BaBiO2Cl (Cmcm) by DFT (r2SCAN) → high-frequency dielectric constant 3.87, lowest optical phonon frequency at Γ 78 1/cm, highest zone-centre vibrational frequency including the LO shift 583 1/cm, mean polar phonon frequency 129 1/cm